Simulation summary

CH3CH2C(O)CCCHCHCH adsorbed on Mo(321)
functional: rev-vdW-DF2
closest C(ads)–Mo(surf) contact: 2.17 Å
closest H(ads)–Mo(surf) contact: 1.98 Å
closest O(ads)–Mo(surf) contact: 2.09 Å
d(C–H) in the adsorbate: 1.16 Å
maximum C–C bond distance in the adsorbate: 1.53 Å
d(C–O) in the adsorbate: 1.38 Å